First-principles data

r²SCAN gives MnCoP (space group P-62m, No. 189) a largest spin moment on one atom of 3.115 μB.